Compound  Space group  Theory  net spin moment [μ_B/atom]
NiCoPd2Te6  R3  DFT (r2SCAN)  0.15
rhombohedral Fe2La5B6  No. 166  DFT (r2SCAN)  0.00